crystal; space group; system; method; remark; result
bare Ru(0001); -; "surface Ru atom (bonded to 9 Ru, and to 2 C of the adsorbate; 0.1 Å above the adsorbate-free surface's top heavy atom; one of 2 alike) beside reacted Pt(MeCp)Me3 (split into C2H6Pt (on Ru), C6H7 (on Ru) and CH3 (on Ru)), coverage 0.99 per nm²"; RPBE ΔSCF on r2SCAN+rVV10 geometries; "its lab check passed, but had no case like this; other products may be lower"; "Ru 3d5/2 core-level binding energy relative to E_F (calibrated against one experimental peak) 279.71 eV; ruthenium 3d5/2 core-electron binding energy shift (ΔCEBE) from the same level in the substrate -0.29 eV"
the reaction NH3* + O* → NH2* + OH* on Mo/N-terminated β-Mo2N(001); -; -; harmonic transition-state theory on optB88-vdW//rev-vdW-DF2; the same calculation in rev-vdW-DF2 missed its lab check on barriers; base-10 logarithm of the per-site reverse rate constant in s⁻¹ at 300 °C and unit coverages 12.8
the gas-phase reaction SiCl(CH3)3 + C6H5OH → Si(CH3)3(OC6H5) + HCl; -; "second reactant: a molecular model of a phenolic hydroxyl; surface modeled: an oxidised carbon mask, or a resist"; transition-state theory with Eckart tunneling on PBE0-D3(BJ)//ωB97X-D3(BJ); not checked against measurements; "log10 k_HPL at 100 °C (k in cm³/molecule/s) -31.1; log10 k_HPL at 200 °C (k in cm³/molecule/s) -27.9; log10 k_HPL at 300 °C (k in cm³/molecule/s) -25.8; log10 k_HPL at 400 °C (k in cm³/molecule/s) -24.3"
gaseous As(SH)2; -; name: bis(sulfanyl)arsenic; ωB97M-V//ωB97X-D3(BJ); -; "As(4p) character of the attached electron's orbital at the anion's equilibrium geometry 90 %; H(1s) character of the attached electron's orbital at the anion's equilibrium geometry 5 %; rms radius of the added electron's orbital at the anion equilibrium geometry 1.8 Å"
O(2×1)/Mo(110) with threefold-hollow adsorption at θ_O = 0.5; -; reacted imidazole (split into C3H3N2 (on Mo) and H (on Mo)), coverage 0.89 per nm²; r2SCAN on r2SCAN+rVV10 geometries; other products may be lower; work function of the adsorbate-covered surface 4.07 eV
trigonal Ni2Al3; No. 164; aluminum vacancy, site of multiplicity 2 and symmetry 3m.; r2SCAN + dilute-defect thermodynamics; this method missed its lab check on diffusion in compounds; "effective defect formation energy E_f,eff from the local Arrhenius slope of concentration at 300 °C, stoichiometric compound 3.07 eV; E_f^eff (300 °C, 0.2 at.% excess Al) 3.30 eV; E_f^eff (300 °C, 0.2 at.% excess Ni) 2.69 eV"
H_i defect in amorphous In-Ga-Zn oxide, cation ratio In:Ga:Zn = 2:3:1; -; 174-atom sample no. 2, Fermi level at the conduction band minimum, against ½H2; DD-PBE0; "a learned potential made the glass; the activation energy is too high, to judge by measurements"; formation energy of the most stable site plus percolation barrier for migration, charge +1 0.55 eV
gaseous In(OH); -; -; ωB97M-V//PBE0-D3(BJ); -; ground-state spin multiplicity, M = 2S + 1 1
cubic aluminum monophosphide (AlP); No. 216; Cd_Al at the ISF on the (111) plane, charge -1, relative to its site in the bulk on the polar fault's lower-energy side; PBEsol on rescaled r2SCAN geometries (VASP); "not checked against measurements; uncertain by about 0.005 eV from the potential step across the fault"; "E_site at d = 0.4 Å from the fault center (cation-face side, hexagonal layer) 0.013 eV; segregation energy E_seg (negative if favourable) in locally hexagonal stacking, 2.8 Å from the fault centre on the anion-face side -0.016 eV"
bare TiN (100) substrate; -; "Cl atom (bonded to B, and to Ti of the surface; one of 3 alike) of intact adsorbed BCl3, coverage 0.86 per nm²"; RPBE ΔSCF on r2SCAN+rVV10 geometries; its lab check passed, but had no case like this; Cl 2p3/2 core-level binding energy relative to E_F (calibrated against one experimental peak) 200.07 eV
a-InGaZnO (In:Ga:Zn = 1:3:2); -; "O atom (neighbours Ga at 1.87 Å (which has 3 O), Ga at 1.88 Å (4 O), In at 2.16 Å (5 O); 2.95 Å from the defect) at an O vacancy holding one H (charge 0; as H on metal; the missing O was bonded to 3 Ga; nearest metals Ga at 1.9 Å, Ga at 1.9 Å, Ga at 2.5 Å, Ga at 3.3 Å and Ga at 3.3 Å)"; LAK on r2SCAN geometries; "not checked against measurements; a learned potential made the glass; this form is never the stable one in HSE06"; "one-third of the trace of the ¹⁷O hyperfine tensor -85.0 MHz; ¹⁷O hyperfine principal value (smallest in magnitude) -69.0 MHz; intermediate-magnitude principal value of the ¹⁷O hyperfine tensor -69.0 MHz; largest-magnitude principal value of the ¹⁷O hyperfine tensor -116 MHz"
Si(100)-(2×1) with two H per dimer, one on each dimer atom; -; reaction Si-H* + MoCp2H2 → Si-MoH(C5H5)2* + H2 (MoCp2H2 = bis(cyclopentadienyl)dihydridomolybdenum), 1.18 nm² cell; rev-vdW-DF2//r2SCAN+rVV10; r2SCAN+rVV10 missed its lab check on barriers; "E_TS − E_IS, with the adsorbed state as initial state (IS) 1.62 eV; saddle-point energy relative to the isolated reactants 1.14 eV"
tetragonal (P42/nmc) phase of Hf0.5Zr0.5O2 doped with Pb on 3.12% of cation sites, with 1.56% of the O sites vacant for charge compensation; -; stress-free, one quasi-random Zr16Hf15PbO63 cell; r²SCAN; "the same calculation in r2SCAN+rVV10 missed its lab check; the tetragonal cell has distorted in this method"; ΔE relative to the polar Pca2_1 phase 46.3 meV per formula unit
bare Co(0001); -; reacted H2 (split into 2 × H (on Co)), coverage 1.19 per nm²; r2SCAN on r2SCAN+rVV10 geometries; other products may be lower; work function of the adsorbate-covered surface 4.97 eV
monoclinic indium gallium zinc oxide (InGaZnO4); No. 10; antimony replacing gallium, Ga and Zn ordered in rows, charge +1, spin 1/2, about Cs symmetry, nucleus: In with 6 O at 2.15 to 2.27 Å, 3.78 Å from the atom with the most spin; r2SCAN on HSE06 geometries; "this charge is never the stable one; the isotropic part lacks core polarization"; "Fermi contact hyperfine parameter a of ¹¹⁵In 83.9 MHz; b(¹¹⁵In) (A∥ = a + 2b) 2.28 MHz"
the reaction SiHI2* → SiI2* + H* on Ni-terminated δ-Ni2Si(100) (axes b < a < c); -; -; harmonic transition-state theory on RPBE//rev-vdW-DF2; a bond is so stretched that an adsorbate may be little more than its pieces; base-10 logarithm of the per-site reverse rate constant in s⁻¹ at 300 °C and unit coverages 11.7
gaseous Hf(CH2tBu)Cl3; -; name: trichloro(neopentyl)hafnium; binary-encounter-Bethe (BEB) theory on Hartree-Fock orbitals with an ωB97M-V threshold; "not checked against measurements; Hartree-Fock's electronic state may differ from DFT's"; "70 eV total electron ionisation (EI) cross-section 25.2 Å²; 100 eV total electron ionisation (EI) cross-section 24.5 Å²; 200 eV total electron ionisation (EI) cross-section 19.4 Å²; 500 eV total electron ionisation (EI) cross-section 11.3 Å²; 1000 eV total electron ionisation (EI) cross-section 6.81 Å²"
reaction ZrOBr(g) + e⁻ → ZrO⁺(g) + Br⁻(g) + e⁻; -; -; CCSD(T)//ωB97X-D3(BJ); "not checked against measurements; some of this molecule's thresholds have a large triples correction"; E_th (thermochemical, 0 K) 7.70 eV
H_ad–Zr_Mo complex, free-standing 2H-phase MoS2 single layer; -; -; HSE; "the same atoms are lower as another defect; not checked against measurements"; binding energy E_b (energy released on pairing) for neutral defects 1.57 eV
solid Al2(dmae)2(Me)4; -; molecular crystal, space group Pccn, 4 formula units per primitive cell, hypothetical packing copied from the In analogue; PBE0-D4//rev-vdW-DF2; "the same calculation in rev-vdW-DF2 missed its lab check on differences between like compounds; melting and decomposition are ignored; this method overstates metal-organics' vapor pressures, on average over tenfold"; "log₁₀[p_vap(25 °C)/Pa] -0.2; log₁₀[p_vap(75 °C)/Pa] 2.3; log₁₀[p_vap(125 °C)/Pa] 4.2; log₁₀[p_vap(175 °C)/Pa] 5.6; sublimation temperature at 1 Torr vapor pressure 344 K"
loss of one H atom from adsorbed Ni(CH2CHCH2)2 to the surface, forming Ni(CH2CHCH2)(CH2CCH2)* and H*, on Si-terminated NiSi2(111); -; -; r2SCAN+rVV10//rev-vdW-DF2; this method puts whole depositions too far uphill; reaction energy E_rxn, non-interacting separate adsorbates 0.10 eV
aluminium nitride (AlN); -; carbon replacing nitrogen adjacent to a nitrogen vacancy, charge 0, atom: C with 4 Al at 1.86 to 1.94 Å, part of the defect; r²SCAN; -; C Bader charge q (ground state) -2.94 e
H at an interstitial site near the interface between HfO2/SiO2 and strained Si0.75Ge0.25(001) (in-plane lattice parameter of Si); -; 6.6 Å into the Si0.75Ge0.25 from interface 4, the lower (001) face of Si0.75Ge0.25 against SiO2, bonded to 2 Si at charge +1, bonded to 1 Si at charge -1; r²SCAN; "one site in one model; the same calculation in HSE06 missed its lab check"; effective correlation energy U_eff at charge state 0 -0.25 eV
wurtzite cadmium(II) selenide; No. 186; tantalum replacing cadmium, in the growth that favours it most, with chemical potentials relative to the elements of -0.11 eV for Ta and -0.07 eV for Cd; r2SCAN+rVV10 with HSE06 band edges; "an unsure finite-size correction; not checked against measurements"; formation energy E_f of the defect with charge +3 for a Fermi level at the top of the valence band -0.92 eV
Al0.25Ga0.75N with Si3N4 films on its polar faces; -; "N atom (bonded to 3 Si at 1.76 to 1.82 Å; 3.3 Å from the defect's centre; 1.5 Å into the amorphous Si3N4 from the interface at the N face (000-1) of Al0.25Ga0.75N) at an N vacancy (charge +1; 1.4 Å into the amorphous Si3N4 from the interface at the N face (000-1) of Al0.25Ga0.75N) in a stack"; PBEsol ΔSCF on HSE06 geometries; "atoms' shifts narrowly missed their lab check; one small model of the interface; atoms move off their sites; includes this model's interface dipole"; "N 1s XPS peak shift towards higher binding energy from the mean peak position inside defect-free Al0.25Ga0.75N 0.55 eV; ΔE_init(N 1s) relative to the mean binding energy inside defect-free Al0.25Ga0.75N 0.23 eV; total N 1s BE shift minus its initial-state part (ref. mean line inside defect-free Al0.25Ga0.75N) 0.32 eV"
gaseous OsOCl2; -; name: dichlorooxoosmium; binary-encounter-Bethe (BEB) theory on Hartree-Fock orbitals with an ωB97M-V threshold; "not checked against measurements; Hartree-Fock's electronic state may differ from DFT's"; "70 eV total electron ionisation (EI) cross-section 11.6 Å²; 100 eV total electron ionisation (EI) cross-section 11.4 Å²; 200 eV total electron ionisation (EI) cross-section 9.27 Å²; 500 eV total electron ionisation (EI) cross-section 5.54 Å²; 1000 eV total electron ionisation (EI) cross-section 3.39 Å²"
HfH + F⁺ + 2e⁻ channel in the electron ionization of gas-phase HfHF; -; -; r2SCAN-D4//ωB97X-D3(BJ); not checked against measurements; E_th (thermochemical, 0 K) 24.43 eV
bare RuAl (110) substrate; -; "C atom (bonded to H and 2 C, and to Ru and Al of the surface; one of 2 alike) of intact adsorbed (benzene)(1,3-cyclohexadiene)ruthenium, coverage 1.00 per nm²"; r2SCAN on r2SCAN+rVV10 geometries; "partly dissociated, with a bond stretched by over 18%; at best metastable, as a reacted form is lower"; "ground-state QTAIM charge of C -0.26 e; atoms-in-molecules (AIM) charge on C with the core vacancy present and its charge counted -1.27 e; core-hole-induced increase in the adsorbate's Bader electron count (overestimates CT) 0.82"
H* on Rh(111) with 6.0 pre-adsorbed H* per nm²; -; 1.01 nm² cell; optB88-vdW//rev-vdW-DF2; the same calculation in rev-vdW-DF2 missed its lab check on clean surfaces; "reaction energy of formation from gaseous H2 -0.41 eV; shift in adsorption energy vs. the clean surface (positive if weaker) 0.05 eV"
2H-WS2 (P63/mmc) with Ta on 4.17% of the W sites (7.7×10²⁰ cm⁻³); -; bulk layered crystal, periodic array of neutral dopants, at the undoped r2SCAN+rVV10 lattice, no spin-orbit coupling; r2SCAN on r2SCAN+rVV10 geometries; the same calculation in HSE06 missed its lab check; "calculated Δ(E_C − E_V) of the pristine host with the same density p of jellium-compensated holes 0.009 eV; optical effective mass of the undoped host with the same number of holes in a jellium background 0.794 m_0; unscreened Drude plasma frequency of the pure host with equivalent jellium-compensated hole doping 1.15 eV"
B-diniobium pentoxide; No. 15; aluminum interstitial; r2SCAN with HSE06 band edges + a polaron self-interaction correction; "a lower state may be missing; such peaks were too low in GaN"; peak emission energy E_em for hole capture at charge +2 (if radiative) 2.68 eV
SiGe:B (F-43m, N_B = 2.2×10²⁰ cm⁻³, 0.926% of Si sites); -; ordered alloy, periodic array of neutral dopants, at the undoped r2SCAN lattice, no spin-orbit coupling; LAK on r2SCAN geometries; not checked against measurements; "Fermi-surface band velocity as a fraction of the undoped band's, corrected for folding by the dopant superlattice 1; unfolded spectral weight at the Fermi level 99 %; projection of the band onto B atoms at the Fermi surface 0.8 %; replaced-atom character of the undoped band at the Fermi surface 0.4 %"